We ran DFT (PBEsol) on a neutral Zn-on-Mg antisite defect in MgZn2O3 (space group P-3m1) (supercell size: 48 atoms, reference: pure elements) and found that its energy of formation is 2.8 eV.